Al₂Ti (I4₁/amd, #141)
functional: GGA-PBE
density of states within about 0.4 eV of the Fermi level: 0.463 states/eV per atom

BCNb₃ (Pmc2₁, #26)
functional: SCAN
density of states within about 0.4 eV of the Fermi level: 0.326 states/eV per atom

O₆ReW (Fm-3m, #225), Ta_W center, on 1 of 4 sublattice sites
functional: GGA-PBE
remark: doubtful
density of states within about 0.4 eV of the Fermi level: 0.142 states/eV per atom

AgIrSi₂ (Pmn2₁, #31), neutral Siᵢ center, 32-atom host supercell
functional: GGA-PBEsol
density of states within about 0.4 eV of the Fermi level: 0.295 states/eV per atom

S₂SeSn₂Te (P3m1, #156), neutral S_Sn center (next to 3 Se and 3 Te), 24-atom supercell, -0.75% in-plane biaxial strain, (0001)-oriented in the ordered crystal's frame
functional: PBE+D3(BJ)
density of states within about 0.4 eV of the Fermi level: 0.239 states/eV per atom

Ge₃Si₄Sn (P3m1, #156), neutral V_Si center (next to 4 Si), 32-atom host supercell
functional: GFN1-xTB (tight binding)
density of states within about 0.4 eV of the Fermi level: 0.265 states/eV per atom

Pb2TiNbO6 (P4/mmm)
functional: GGA-PBEsol
density of states within about 0.4 eV of the Fermi level: 0.248 states/eV per atom

Ti4Si3Ge (P2/m), Ta substituting for Ti (site 1 of 2), 12.5% Ta
functional: GGA-PBEsol
density of states within about 0.4 eV of the Fermi level: 0.580 states/eV per atom

Fe2Ni3Zn (Pmmm)
functional: GGA-PBEsol
density of states within about 0.4 eV of the Fermi level: 0.761 states/eV per atom
spin polarisation near the Fermi level: -30.41 %
largest spin moment on one atom: 2.464 μB

CTaTi (Imma, #74), vanadium substitutional on titanium, on 1 of 8 sublattice sites
functional: GGA-PBEsol
remark: doubtful: the average over energy may be far from the value at the Fermi level itself, and can even change the other way
density of states within about 0.4 eV of the Fermi level: 0.596 states/eV per atom

GaGeSbTe₄, 2D sheet
functional: GGA-PBEsol
density of states within about 0.4 eV of the Fermi level: 0.411 states/eV per atom

CCrMoN (P3m1, #156), Sb_Mo center, on 1 of 9 sublattice sites
functional: r2SCAN meta-GGA
density of states within about 0.4 eV of the Fermi level: 0.488 states/eV per atom
spin polarisation near the Fermi level: 22.87 %
net spin moment of the cell: 9.685 μB
largest spin moment on one atom: 1.742 μB

AlMg (P2/m, #10), Li_Mg center (13-fold site), dopant: Li, 16.7%
functional: WC
density of states within about 0.4 eV of the Fermi level: 0.404 states/eV per atom

Si₂TaTi (R-3m, #166)
functional: WC
density of states within about 0.4 eV of the Fermi level: 0.563 states/eV per atom

AsIn₂N (R3m, #160), neutral In_As center, 28-atom host supercell
functional: GGA-PBE
density of states within about 0.4 eV of the Fermi level: 0.172 states/eV per atom

hexagonal palladium monotelluride, Ag_Pd center, on 1 of 16 sublattice sites
functional: WC
density of states within about 0.4 eV of the Fermi level: 0.509 states/eV per atom